Computed values

Formula; Case; Theory; Remark; Shortest bond from adsorbate Mg to surface O [Å]; Largest change in Mg-C bond length on adsorption [Å]; Largest change in C-C bond length on adsorption [Å]; Largest change in C-H bond length on adsorption [Å]
MgCp2 adsorbed on hydroxylated bixbyite In2O3(111), with 3.4 bridging OH per nm²; coverage 0.56 per nm², intact; r2SCAN+rVV10; "partly dissociated, with a bond stretched by over 18%; a bond of the surface opens"; 1.94; 1.598; 0.021; 0.010